Calculated properties

| Crystal | Space group | System | Method | Average DOS within approximately ±0.2 eV of the Fermi level [states/eV per atom] | Mean magnitude of the group velocity on the Fermi surface [10⁵ m/s] |
|---|---|---|---|---|---|
| MgSc2Ir | P4/mmm | +1% biaxial strain in the (110) plane | HSE12s | 0.341 | 6.873 |